DFT results

Task: estimate the r2SCAN+rVV10 result for a vacuum-separated ZrO2 (001) slab containing 6 cation layers and constructed from the monoclinic structure (space group P21/c) (p(2×1), clean surfaces, 1 Zn on Zr sites plus 1 O vacancy per 54 Å², dopants one cation layer below the surface) (remark: this method missed its lab check; the doped film is only metastable with the dopants in the middle).
Answer: segregation energy from the film's middle (negative if favorable) -0.558 eV per Zn

Task: estimate the PBEsol on r2SCAN+rVV10 geometries result for a free-standing (001) slab of polar orthorhombic (Pca21) Hf0.5Zr0.5O2 with 6 cation layers (polar axis ∥ c, Hf–Zr alternating planes, 1×2 cell, 2(OH⁻ on +P face + H⁺ on −P face), 1 Zn on Hf and 1 V_O per 53 Å² cell, dopants at the +P surface, in its outermost cation layer) (remark: the same calculation in r2SCAN+rVV10 missed its lab check; the doped film is only metastable; the doped film is only metastable with the dopants in the middle; includes a rearrangement of a face with the dopants in the middle).
Answer: segregation energy from the film's middle (negative if favorable) -0.759 eV per Zn